| Compound | Case | Theory | Closest nonbonded H···H contact between adsorbate and surface [Å] | Largest-magnitude change in Si-H bond length on adsorption (signed) [Å] | Largest-magnitude change in Si-N bond length on adsorption (signed) [Å] |
|---|---|---|---|---|---|
| SiH3(NMe2) adsorbed on Si(100)-(2×1), with one NH2 and one H on each dimer, and every NH2 on the same side of the row | coverage 0.85 per nm², intact | r2SCAN+rVV10 | 2.07 | 0.018 | -0.010 |